DFT results

Compound & Symmetry & Case & Theory & Remark & Result \\
\hline
YSbO4 & Cmmm & - & DFT-LDA & - & conduction-band effective mass 0.33 m_e \\
NbZr2TiN4 & Pmm2 & - & GGA-PBEsol & - & average DOS within approximately ±0.2 eV of the Fermi level 0.365 states/eV per atom; Voigt–Reuss–Hill shear modulus 169.5 GPa; Hill Young's modulus EH 424.8 GPa; ν (Hill average) 0.253; longitudinal wave velocity of the polycrystalline aggregate 8.415 km/s; speed of sound (shear waves, polycrystal) 4.839 km/s \\
Cu2HgSiS4 & Pc & - & r2SCAN+rVV10 & - & conduction-band effective mass 0.19 m_e \\
La2NiZn & Fm-3m & cell parameters taken from Y2NiZn & optB88-vdW & - & magnetic moment 0.0 μB/atom \\
CaLuNi2As2 & P-3m1 & - & MS2 & doubtful: it includes the strain energy of another functional's geometry & formation energy from the elements -0.9 eV atom⁻¹ \\
MoInOCl4 & C2 & - & r2SCAN+rVV10 & - & magnetic moment 0.1 μB/atom \\
FeCuAl & P4/nmm & - & optB86b-vdW+SOC & - & magnetic moment 0.7 μB/atom \\
SrPdH6 & R-3m & uniaxial strain ∥ [0001]: -2.25%, transverse dimensions constant & HSE & - & calculated lowest direct bandgap 3.420 eV \\
Ca2TiSnO6 & Fm-3m & - & MS2 & - & cell volume per atom 12 A^3/atom \\
B2NP & R3m & +3% biaxial strain in the (10-10) plane & SevenNet-l3i5 (machine-learned potential) & - & E(ε) − E(0) 26.54 meV per atom; average in-plane stress (σxx + σyy)/2 (tensile > 0) 16.55 GPa \\
Hf2ZrTi3Nb3Pd3 & Cmm2 & - & HSE & - & formation energy from the elements -0.3 eV atom⁻¹ \\
inverse Heusler Ti2CoAl & - & - & SevenNet-l3i5 (machine-learned potential) & - & lowest optical phonon frequency at Γ (imaginary shown as negative) 88.59 cm-1 \\
MgScPdZn & Imm2 & - & r2SCAN+SOC & doubtful: it includes the strain energy of another functional's geometry & excess enthalpy over a mechanical mixture of Fm-3m Sc2PdZn and Fm-3m Mg2PdZn -32.33 meV per atom \\
beta-tellurium(VI) oxide & - & ε_biax = -1.6% in the (10-10) plane & r²SCAN & - & static εr 12 \\
In3Ga & Pm-3m & - & WC & - & calculated bandgap energy 0.0 eV \\
SrCd3O4 & Pm-3m & - & GGA-PBEsol & - & average DOS within approximately ±0.2 eV of the Fermi level 0.140 states/eV per atom \\